## α-GaN, substitutional lithium impurity at the gallium site next to a substitutional oxygen impurity at the nitrogen site, charge +1, spin 1, about C1 symmetry, nucleus: Ga with 4 N at 1.93 to 1.95 Å, 1.95 Å from the atom with the most spin, the 2nd highest in isotropic coupling's size of 3 such
r2SCAN on HSE06 geometries results
remark: the isotropic part lacks core polarization; in a test radical the isotropic part was over 25% off the all-electron value
⁶⁹Ga isotropic hyperfine coupling: -49.9 MHz
Ga-69 dipolar hyperfine constant A<sub>dip</sub> (A∥ = A<sub>iso</sub> + 2A_dip): 0.86 MHz